Computed values

formula	symmetry	method	remark	result
TiV3O9	C2/m	r2SCAN+U	the magnetic order is undecided	maximum local moment m$_{max}$ 0.70 μ_B; magnetisation μ$_{0M}$ 0.08 T; magnetic energy difference ΔE = E$_{other}$ − E$_{FM}$ (lowest-energy other order) 0.0 meV per magnetic atom
Ti$_{4}$MnSb$_{2}$	#140	r2SCAN	-	maximum local moment m$_{max}$ 2.36 μ_B; magnetisation μ$_{0M}$ 0.08 T; spin polarization ratio at the Fermi energy (absolute value) 52 %; magnetic energy difference ΔE = E$_{other}$ − E$_{FM}$ (lowest-energy other order) 31 meV per magnetic atom
Sr$_{5}$Mn$_{5}$O$_{13}$	#83	r2SCAN+U	-	maximum local moment m$_{max}$ 3.20 μ_B; magnetisation μ$_{0M}$ 0.00 T; magnetic energy difference ΔE = E$_{other}$ − E$_{FM}$ (lowest-energy other order) -24 meV per magnetic atom
Na$_{2}$CrF$_{4}$	#14	r2SCAN+U	the magnetic order is undecided	maximum local moment m$_{max}$ 3.09 μ_B; magnetisation μ$_{0M}$ 0.527 T; magnetic energy difference ΔE = E$_{other}$ − E$_{FM}$ (lowest-energy other order) 1 meV per magnetic atom